First-principles data

When IrNiTa [No. 194] is calculated with r²SCAN, the energy of formation is -0.52 eV per atom.
We ran r²SCAN on Ti2Cr3Co [R-3m] and found that its energy of formation is 0.03 eV per atom.
We ran r²SCAN on AgZnIn2 [Amm2] and found that its energy of formation is 0.01 eV per atom.
When PtLaSi [No. 198] is calculated with r²SCAN, the energy of formation is -1.25 eV per atom.
We ran r²SCAN on Ru2BaGe2B [No. 123] and found that its energy of formation is -0.45 eV per atom.
We ran r²SCAN on Rb3SeF7 [No. 127] and found that its energy of formation is -2.47 eV per atom.
We ran r²SCAN on Sn7Mn2La3 [No. 65] and found that its energy of formation is -0.54 eV per atom.
We ran r²SCAN+rVV10 on ZnMn2O8 [P-3] and found that its energy of formation is -1.24 eV per atom.